Compound; Case; Method; Remark; Result
SiI* → I* + Si* on the Si-terminated (10-12) surface of NbSi₂; -; harmonic transition-state theory on rev-vdW-DF2; "this method missed its lab check on barriers; the saddle is mainly another motion than the bond's breaking"; log10 of the reverse reaction rate per site in s⁻¹ at unit coverages and 300 °C 6.6
loss of one H atom from adsorbed SiH₄ to the Mo(110) surface, leaving SiH₃* and H*, at a bromine precoverage of 6.2 atoms per nm²; 1.12 nm² cell; harmonic transition-state theory on RPBE//rev-vdW-DF2; an adsorbed state may be short-lived; log10 of the reverse reaction rate per site in s⁻¹ at unit coverages and 300 °C 5.6
the reaction Ta(NH2)Cl4* → TaCl4* + NH2* on N-terminated ε-TaN(10-11); -; harmonic transition-state theory on optB88-vdW//rev-vdW-DF2; the same calculation in rev-vdW-DF2 missed its lab check on barriers; log10 of the reverse reaction rate per site in s⁻¹ at unit coverages and 300 °C 1.0
surface reaction HF(ads) → F(ads) + H(ads) on N/Ti-terminated TiN(100); -; harmonic transition-state theory on r²SCAN+rVV10//rev-vdW-DF2; "the same calculation in rev-vdW-DF2 missed its lab check on barriers; no saddle, as the path falls straight to the products; a reactant or product has no intact minimum"; log10 of the reverse reaction rate per site in s⁻¹ at unit coverages and 300 °C 3.1
splitting of chemisorbed SiBr₃N(CH₃)₂ into adsorbed SiBr₂N(CH₃)₂ and a bromine adatom on Si-terminated TaSi₂(10-12); -; harmonic transition-state theory on RPBE//rev-vdW-DF2; -; "log10 of the reverse reaction rate per site in s⁻¹ at unit coverages and 300 °C -4.0; log10 of the reactive sticking probability at 300 °C -16.7"
SiF₂(CH₃)₂* → SiF₂CH₃* + CH₃* on Ru(0001); -; harmonic transition-state theory on RPBE//rev-vdW-DF2; -; "log10 of the reverse reaction rate per site in s⁻¹ at unit coverages and 300 °C -2.9; log10 of the reactive sticking probability at 300 °C -20.0"
reaction cyclo[CH(Si)CHCHCHCH]* → (Cp)* + Si* on Si-terminated tetragonal MoSi2(112); -; harmonic transition-state theory on RPBE//rev-vdW-DF2; the surface itself rearranges; log10 of the reverse reaction rate per site in s⁻¹ at unit coverages and 300 °C 11.2
the reaction Al(CH3)2* + WOF4* → Al(CH3)2F* + WOF3* on W(110); -; harmonic transition-state theory on optB88-vdW//rev-vdW-DF2; "the same calculation in rev-vdW-DF2 missed its lab check on barriers; a bond is so stretched that an adsorbate may be little more than its pieces; only an estimate, as no saddle converged"; log10 of the reverse reaction rate per site in s⁻¹ at unit coverages and 300 °C 3.3